formula  symmetry  case  theory  result
Sr2GaSiAs  P21/m  -  DFT (r2SCAN)  density 3.949 g/cc; average nearest-neighbor distance 2.655 Å; lattice parameter a 7.609 Å; length of lattice vector b 4.242 Å; lattice parameter c 9.523 Å; lattice angle β of the conventional cell 107.8 degrees
Ca5Au4Ga  P4/mmm  -  DFT (r2SCAN)  density 7.408 g/cc; average nearest-neighbor distance 3.127 Å; lattice parameter a 3.631 Å; lattice parameter c 17.98 Å; average distance from the Ga site to its 14 nearest neighbors 3.361 Å
MgFe2Pd9  I4/mmm  56% unlike-species pairs, I4/mmm ordering  DFT (r2SCAN)  density 10.35 g/cc; average nearest-neighbor distance 2.717 Å; lattice parameter a 5.499 Å; lattice parameter c 23.21 Å
TaPdHg2  P4/mmm  -  DFT (r2SCAN)  density 15.43 g/cc; average nearest-neighbor distance 2.935 Å; lattice parameter a 4.151 Å; lattice parameter c 4.302 Å; average distance from the Ta site to its 12 nearest neighbors 2.971 Å
Hg7Cu  Fmmm  -  DFT (PBEsol)  density 14.21 g/cc; average nearest-neighbor distance 2.844 Å; lattice parameter a 5.684 Å; length of lattice vector b 7.772 Å; lattice parameter c 15.53 Å; average distance from the Hg site to its 12 nearest neighbors 3.177 Å
SiN2  Pa-3  -1.2% axial strain in the [001] direction  hybrid DFT (HSE06)  density 4.353 g/cc; average nearest-neighbor distance 1.589 Å; minimum first-shell coordination distance d_min of N 1.452 Å; longest center-to-vertex distance in the N coordination polyhedron 1.452 Å; average Poisson strain 0.188 %
InB3N2P2  Pm  -  DFT (PBEsol)  density 3.353 g/cc; average nearest-neighbor distance 1.697 Å; lattice parameter a 4.989 Å; length of lattice vector b 2.612 Å; lattice parameter c 9.020 Å; lattice angle β of the conventional cell 91.50 degrees
RhNiCu2Al4  Immm  -  DFT (r2SCAN)  density 6.482 g/cc; average nearest-neighbor distance 2.534 Å; lattice parameter a 5.861 Å; length of lattice vector b 5.881 Å; lattice parameter c 11.79 Å